At the PET-OMat-S (machine-learned potential) level, rhodium replacing tantalum in tantalum telluride TaTe4 (space group C2/c, monoclinic) (1 in 6) shows a substitution energy E_sub of 1.66 eV. According to PBEsol, iron replacing copper in tantalum niobium copper silicide TaNb4Cu4Si4 (space group I4/m, tetragonal) (1 in 8) has a substitution energy E_sub of 0.31 eV. At the r2SCAN level, chromium replacing iron in L12 Fe3Pt (space group Pm-3m, cubic) (1 in 24) (remark: doubtful: the cells may differ in a second way, such as a distortion that only some of them made, so their differences needn't come from the stated change) shows a substitution energy E_sub of 0.73 eV. At the SevenNet-l3i5 (machine-learned potential) level, cobalt replacing palladium (site 4 of 4) in Fe2Pd9Bi intermetallic (space group P4/mmm, tetragonal) (1 in 18) shows a substitution energy E_sub of 0.60 eV.